| Compound | Theory | Remark | Result |
|---|---|---|---|
| a-Sn–Zn–Hf–O (21.8 at.% Sn, 7.1 at.% Zn, 6.8 at.% Hf and 64.3 at.% O) | r2SCAN+rVV10 | a learned potential made the glass | mass density 7.06 g/cm3 |
| a-Hf–Si–O–N (32.3 at.% Hf, 2.8 at.% Si, 54.5 at.% O and 10.4 at.% N) | r2SCAN+rVV10 | a learned potential made the glass | mass density 9.26 g/cm3 |
| a-GeSiSbSe (atomic ratio Ge:Si:Sb:Se = 36:15:18:31) | r2SCAN+rVV10 | a learned potential made the glass | mass density 4.691 g/cm3; Young's modulus E 39.212 GPa; average number of nearest neighbors per atom 3.220; average bond distance 2.505 Å; formation energy per atom -0.033 eV atom⁻¹ |
| a-Hf–Ta–Ti–O (21 at.% Hf, 8.9 at.% Ta, 1.9 at.% Ti and 68.2 at.% O) | r2SCAN+rVV10 | a learned potential made the glass | mass density 8.533 g/cm3; Young's modulus E 136.206 GPa; average cation coordination number 6.162; average bond distance 2.064 Å; formation energy per atom -3.484 eV atom⁻¹ |
| amorphous In56Ge23Si21 oxide | r2SCAN+rVV10 | a learned potential made the glass | mass density 5.407 g/cm3; Young's modulus E 93.390 GPa; average cation coordination number 5.023; average bond distance 1.993 Å; formation energy per atom -2.040 eV atom⁻¹ |
| amorphous Ca70Ti20La10 | r²SCAN | a learned potential made the glass; the alloy has partly unmixed; some cells are partly ordered | mass density 2.27 g/cm3 |
| a-GeSeS (atomic ratio Ge:Se:S = 23:53:24) | r2SCAN+rVV10 | a learned potential made the glass | mass density 3.68 g/cm3 |
| a-Hf–Ta–O (20.8 at.% Hf, 10.7 at.% Ta and 68.5 at.% O) | r2SCAN+rVV10 | a learned potential made the glass | mass density 8.992 g/cm3; Young's modulus E 130.582 GPa; average cation coordination number 6.207; average bond distance 2.067 Å; formation energy per atom -3.469 eV atom⁻¹ |
| amorphous Y39Ta36Ti25 oxide | r2SCAN+rVV10 | a learned potential made the glass | mass density 6.21 g/cm3 |
| amorphous Si54Al46 oxynitride with 45% N | r2SCAN+rVV10 | a learned potential made the glass | mass density 2.950 g/cm3; Young's modulus E 170.236 GPa; average cation coordination number 4.115; average bond distance 1.762 Å; formation energy per atom -2.150 eV atom⁻¹ |
| amorphous Sn74Si26 oxide | r2SCAN+rVV10 | a learned potential made the glass | mass density 5.42 g/cm3 |
| amorphous As52Te48 | a learned potential | - | mass density 5.310 g/cm3; number of atoms per unit volume 31.911 atoms/nm³; average number of nearest neighbors per atom 2.646 |